Task: estimate the r2SCAN+rVV10//rev-vdW-DF2 result for O$_{2}$/Ir(100) (remark: the same calculation in rev-vdW-DF2 missed its lab check).
Answer: adsorption energy ΔE$_{ads}$ (exothermic negative) -1.94 eV and energy of formation from H$_{2}$O(g) and H$_{2}$(g) 3.02 eV

Q: What does rev-vdW-DF2//r2SCAN+rVV10 give for GaEt3 adsorbed on fluorinated rutile SnO2(110), with 4.7 terminal F and 4.7 bridging F per nm² (coverage 0.78 per nm², intact) (remark: not checked against measurements; the gap nearly closes, so it's sensitive to the cell and method; depends on the slab's thickness; at best metastable, as a reacted form is lower in r2SCAN+rVV10)?
A: The adsorbate binding energy E$_{b}$ (more negative = stronger binding) is -1.77 eV.

Q: What does r2SCAN+rVV10//rev-vdW-DF2 give for chd adsorbed on Ru(0001) precovered with 2.9 PF3 per nm² (1.02 nm² cell, chd: 1,3-cyclohexadiene) (remark: the same calculation in rev-vdW-DF2 missed its lab check on clean surfaces)?
A: The adsorption energy ΔE$_{ads}$ (exothermic negative) is -2.82 eV and the ΔΔE_ads vs. clean surface (positive = weaker binding) is 0.07 eV.

Q: What does RPBE//rev-vdW-DF2 give for Rh(hfac)(CO)2 adsorbed on Rh(211) precovered with 4.5 Si per nm² (1.78 nm² cell, hfac: hexafluoroacetylacetonate) (remark: the same calculation in rev-vdW-DF2 missed its lab check on clean surfaces)?
A: The adsorption energy ΔE$_{ads}$ (exothermic negative) is -0.41 eV.

Q: What does rev-vdW-DF2 give for SiH$_{3}$Cl on the Si-terminated (10$\bar{1}$2) surface of NbSi$_{2}$ precovered with 6.5 Br/nm² (supercell area of 1.53 nm²) (remark: this method missed its lab check on clean surfaces; the surface itself rearranges)?
A: The adsorption energy ΔE$_{ads}$ (exothermic negative) is -0.29 eV.

Q: What does optB88-vdW//rev-vdW-DF2 give for AlH2(hfac) adsorbed on Al/Cu-terminated η2-CuAl(001) (axes b < c < a) (hfac: hexafluoroacetylacetonate) (remark: the same calculation in rev-vdW-DF2 missed its lab check)?
A: The adsorption energy ΔE$_{ads}$ (exothermic negative) is -3.60 eV and the E$_{form}$ (ref. Al(s), H$_{2}$O(g), CH$_{4}$(g), HF(g), H$_{2}$(g)) is 4.71 eV.

Task: estimate the rev-vdW-DF2//r2SCAN+rVV10 result for ZrCp(NMe2)3 adsorbed on hydroxylated monoclinic ZrO2(-111), with 4.5 bridging OH per nm² (associative (non-dissociative) adsorption at 0.75 nm⁻²) (remark: not checked against measurements; partly dissociated, with a bond stretched by over 18%; a bond of the surface opens).
Answer: adsorbate binding energy E$_{b}$ (more negative = stronger binding) -1.32 eV

Task: estimate the optB88-vdW//rev-vdW-DF2 result for Al(CH3)ClF adsorbed on Al/Ru-terminated RuAl(110) (remark: the same calculation in rev-vdW-DF2 missed its lab check).
Answer: adsorption energy ΔE$_{ads}$ (exothermic negative) -1.96 eV and E$_{form}$ (ref. Al(s), CH$_{4}$(g), HCl(g), HF(g), H$_{2}$(g)) -4.02 eV

Task: estimate the rev-vdW-DF2//r2SCAN+rVV10 result for PH$_{3}$ on F-terminated Si(111), all top-layer Si dangling bonds capped by F (associative (non-dissociative) adsorption at 0.87 nm⁻²) (remark: not checked against measurements; an idealized termination).
Answer: adsorbate binding energy E$_{b}$ (more negative = stronger binding) -0.16 eV

Task: estimate the HSE06-D3//r2SCAN+rVV10 result for EtSH adsorbed on bare anatase TiO2(001) (associative (non-dissociative) adsorption at 0.78 nm⁻²) (remark: not checked against measurements; the real surface's reconstruction is left out; the surface is metastable, as it has a lower form; at best metastable, as a reacted form is lower in r2SCAN+rVV10; a bond of the surface opens).
Answer: adsorbate binding energy E$_{b}$ (more negative = stronger binding) -1.34 eV

Task: estimate the optB88-vdW//rev-vdW-DF2 result for Co(CO)$_{4}$(ads) on (Al,Co)-terminated CoAl(110) with CH$_{3}$CH(CH$_{2}$)CH$_{3}$(ads) already present at 2.2 nm⁻² (supercell area of 0.91 nm²) (remark: the same calculation in rev-vdW-DF2 missed its lab check on clean surfaces; it may split as it lands).
Answer: adsorption energy ΔE$_{ads}$ (exothermic negative) -4.13 eV

Task: estimate the r2SCAN+rVV10//rev-vdW-DF2 result for MoHCp(CO)3 adsorbed on Mo(110) precovered with 1.7 (Cp) per nm² (supercell area of 1.75 nm²) (remark: the same calculation in rev-vdW-DF2 missed its lab check on clean surfaces; an adsorbed state may be short-lived; it may split as it lands).
Answer: adsorption energy ΔE$_{ads}$ (exothermic negative) -6.19 eV

Task: estimate the r2SCAN+rVV10//rev-vdW-DF2 result for Co(CO)$_{3}$(NO)(ads) on (Co,Si)-terminated CoSi(100) with CH$_{3}$(ads) already present at 5.1 nm⁻² (supercell area of 1.17 nm²) (remark: the same calculation in rev-vdW-DF2 missed its lab check on clean surfaces; the surface itself rearranges; the layer rearranges into a higher form than its reference, and a lower one may exist; an adsorbed state may be short-lived; the slab's lower magnetic state isn't used).
Answer: adsorption energy ΔE$_{ads}$ (exothermic negative) -2.56 eV

Q: What does HSE06-D3//r2SCAN+rVV10 give for HNMe2 adsorbed on β-Si3N4(10-10) with 4.5 NH2 and 4.5 NH per nm² (associative (non-dissociative) adsorption at 0.76 nm⁻²) (remark: not checked against measurements)?
A: The adsorbate binding energy E$_{b}$ (more negative = stronger binding) is -0.63 eV.

Task: estimate the rev-vdW-DF2//r2SCAN+rVV10 result for acetylacetone (enol) adsorbed on fluorinated α-Al2O3(0001), with 5.1 terminal F and 5.1 bridging F per nm² (associative (non-dissociative) adsorption at 0.73 nm⁻²) (remark: not checked against measurements; a bond of the surface opens).
Answer: adsorbate binding energy E$_{b}$ (more negative = stronger binding) -1.53 eV

Q: What does rev-vdW-DF2//r2SCAN+rVV10 give for Ta(NMe2)5 adsorbed on GaN(0001), with NH2 on three in four of the top Ga atoms and NH3 on the rest (associative (non-dissociative) adsorption at 0.95 nm⁻²) (remark: not checked against measurements; the slab has an unscreened polarization field)?
A: The adsorbate binding energy E$_{b}$ (more negative = stronger binding) is -0.68 eV.